First-principles data

Task: estimate the r²SCAN result for CsRhTeO6 (space group P312, No. 149).
Answer: electron effective mass mn* (density of states) 8.6 mₑ, conduction band effective density of states Nc at 300 K 6.3e+20 cm^-3, energy of the next same-spin conduction band above the lowest conduction band 0.06 eV, effective mass of holes 7.3 mₑ, hole density-of-states effective mass 7.2 mₑ and effective valence band density of states (300 K) 4.9e+20 cm^-3